We ran r2SCAN ΔSCF on r2SCAN+rVV10 geometries on a surface Cu atom (bonded to 9 Cu, and to Ru of the adsorbate; 0.2 Å below the adsorbate-free surface's top heavy atom) beside the adsorbed product of the step RuCp2 → Ru(C5H5)* + C5H5* on bare Cu(111) slab (surface coverage 1.14 nm⁻²) (remark: its lab check passed, but had no case like this; the product may have lower forms) and found that its Cu 2p3/2 core-level binding energy relative to E<sub>F</sub> (calibrated against one experimental peak) is 932.87 eV, its ΔE<sub>B</sub>(Cu 2p3/2) relative to the substrate line is 0.06 eV, its initial-state component of the Cu 2p3/2 binding energy shift with respect to the substrate line is 0.35 eV and its final-state contribution to the Cu 2p3/2 core-level shift relative to the substrate peak is -0.29 eV.